{"formula": "gas-phase reaction Al(CH3CH(CH2)CH3)2(Me-amd) → Al(CH3CH(CH2)CH3)(Me-amd) + CH3CH(CH2)CH3", "case": "Me-amd: N,N'-dimethylacetamidinate", "xc": "a collision-limit estimate on ωB97M-V//PBE0-D3(BJ) with Lindemann falloff", "remark": "not checked against measurements", "log10 of an upper bound on the rate constant in s⁻¹ (300 °C, in 100 Pa of N2)": -11.5}
{"formula": "gas-phase reaction MoCp(CO)2(NO) → MoCp(CO)(NO) + CO", "xc": "a collision-limit estimate on CCSD(T)//PBE0-D3(BJ) with Lindemann falloff", "remark": "not checked against measurements; a ground state's spin is unsure", "log10 of an upper bound on the rate constant in s⁻¹ (300 °C, in 100 Pa of N2)": -0.5}
{"formula": "gas-phase reaction SiCl3N(C(CH3)(NCH3))(CH3) → SiCl3N(C(CH3)(N))(CH3) + CH3", "xc": "a collision-limit estimate on CCSD(T)//PBE0-D3(BJ) with Lindemann falloff", "remark": "not checked against measurements", "log10 of an upper bound on the rate constant in s⁻¹ (300 °C, in 100 Pa of N2)": -12.5}
{"formula": "the gas-phase reaction Nb(CH3O)5 → Nb(CH3O)4 + CH3O", "xc": "a collision-limit estimate on r²SCAN-D4//PBE0-D3(BJ) with Lindemann falloff", "remark": "not checked against measurements", "log10 of an upper bound on the rate constant in s⁻¹ (300 °C, in 100 Pa of N2)": -14.3}